Computed values

ordered Zr0.5Ti0.5Si in Pmmn was studied in PBE, where its ΔEf equals -0.57 eV/atom.

Within LDA, SiGe5 in P3m1 (remark: doubtful: it includes the strain energy of another functional's geometry) is found to have a ΔEf of 0.03 eV/atom.

Within revPBE+D3(BJ), InBNP in P3m1 is found to have a ΔEf of -0.17 eV/atom.

Within PBE, tantalum vanadium oxide (Ta3VO10) in Pm is found to have a ΔEf of -2.70 eV/atom.

Within PBEsol, Zr2CH in R-3m is found to have a ΔEf of -0.79 eV/atom.

wolframite-type ScTaO4 in P2/c was studied in r2SCAN (remark: doubtful: it includes the strain energy of another functional's geometry), where its ΔEf equals -3.51 eV/atom.

Within PBEsol, ordered AlSb0.5As0.5 in F-43m is found to have a ΔEf of -0.23 eV/atom.

Within revPBE, K6NbSbSe8 in R3 (remark: doubtful: it includes the strain energy of another functional's geometry) is found to have a ΔEf of -0.96 eV/atom.

Within PBE, lead zirconium hafnium oxide (Pb5Zr3Hf2O15) in R3m is found to have a ΔEf of -2.54 eV/atom.

Within rSCAN, SiGeN2O in P21 (remark: doubtful: it includes the strain energy of another functional's geometry) is found to have a ΔEf of -1.30 eV/atom.

When SiC (phase not stated) is measured, the formation enthalpy is -65.3 kJ/mol (298 K, marked uncertain). 2H-SiC in P63mc (started as wurtzite) was studied in PBEsol, where its ΔEf equals -0.27 eV/atom.

Within MACE-MPA-0 (machine-learned potential), cesium lead bromide in I4/mcm is found to have a ΔEf of -1.47 eV/atom.

Within LDA, Al2In2PAs3 in Pm is found to have a ΔEf of -0.35 eV/atom.

Sn2TiSSe5 in P3m1 was studied in rev-vdW-DF2, where its ΔEf equals -0.62 eV/atom.

When Li2O2 (P63/mmc) is measured, the formation enthalpy is -151.9 kcal/mol (298 K). lithium peroxide in P42/mmc was studied in MACE-MPA-0 (machine-learned potential), where its ΔEf equals -1.23 eV/atom.

Sr2NbTiO6 in P4/mmm was studied in PBE, where its ΔEf equals -3.03 eV/atom.

Lu2Ge2O5 in P-3m1 was studied in PBEsol (remark: doubtful: it includes the strain energy of another functional's geometry), where its ΔEf equals -2.26 eV/atom.

Mo2Co3Ni3 intermetallic in Pmmm was studied in PBEsol, where its ΔEf equals -0.01 eV/atom.

Within PBEsol, ordered Ge0.3Si0.7 in R3m is found to have a ΔEf of 0.01 eV/atom.

zirconium chromium nitride (ZrCr4N5) in R-3m was studied in AM05 (remark: doubtful: it includes the strain energy of another functional's geometry), where its ΔEf equals -0.83 eV/atom.

Within LDA, ordered PdGe0.5Si0.5 in Pmn21 (remark: doubtful: it includes the strain energy of another functional's geometry) is found to have a ΔEf of -0.54 eV/atom.

Within SCAN, TiTaCSi in R3m (remark: doubtful: it includes the strain energy of another functional's geometry) is found to have a ΔEf of -0.59 eV/atom.

Within LDA, niobium molybdenum selenide (NbMo3Se8) in Pm (remark: doubtful: it includes the strain energy of another functional's geometry) is found to have a ΔEf of -0.65 eV/atom.

Within PBE, ordered Hf0.75Zr0.25O2 in P-4m2 is found to have a ΔEf of -3.40 eV/atom.